We ran RPBE//rev-vdW-DF2 on Cp adsorbed on Al-terminated NiAl(100) (remark: the same calculation in rev-vdW-DF2 missed its lab check) and found that its formation energy with CH₄(g) and H₂(g) as reference states is 5.27 eV.